Calculated properties

compound  space group  functional  result
W8Ru  I4/mmm  r2SCAN  elastic modulus c11 514 GPa; elastic modulus c12 212 GPa; elastic modulus c13 220 GPa; elastic modulus c33 518 GPa; elastic modulus c44 142 GPa; elastic modulus c66 134 GPa
Ba2FeScO6  Fm-3m  r²SCAN+U  elastic modulus c11 266 GPa; elastic modulus c12 92.4 GPa; elastic modulus c44 106 GPa
KMnCl3·2H2O  P-1  r²SCAN+U  elastic modulus c11 48.5 GPa; elastic modulus c12 10.9 GPa; elastic modulus c13 17.6 GPa; elastic modulus c22 27.2 GPa; elastic modulus c23 9.6 GPa; elastic modulus c33 38.3 GPa
MgSc4Se5  I4/m  r2SCAN  elastic modulus c16 15.3 GPa
Hf(AsO4)F  C2/m  r2SCAN  elastic modulus c44 28.9 GPa; elastic modulus c55 71.8 GPa; elastic modulus c66 42.5 GPa; elastic modulus c15 37.6 GPa; elastic modulus c25 4.0 GPa; elastic modulus c35 31.2 GPa
C4H17B11  P2_1/m  r²SCAN+rVV10  elastic modulus c11 15.0 GPa; elastic modulus c12 7.4 GPa; elastic modulus c13 7.8 GPa; elastic modulus c22 16.1 GPa; elastic modulus c23 4.5 GPa; elastic modulus c33 22.4 GPa
Sc3Fe  Cmcm  r2SCAN  elastic modulus c11 110 GPa; elastic modulus c12 47.3 GPa; elastic modulus c13 35.4 GPa; elastic modulus c22 90.7 GPa; elastic modulus c23 34.6 GPa; elastic modulus c33 116 GPa
Sc5Ni4Ag  P4/mmm  r2SCAN  elastic modulus c11 165 GPa; elastic modulus c12 78.3 GPa; elastic modulus c13 86.6 GPa; elastic modulus c33 144 GPa; elastic modulus c44 45.5 GPa; elastic modulus c66 45.1 GPa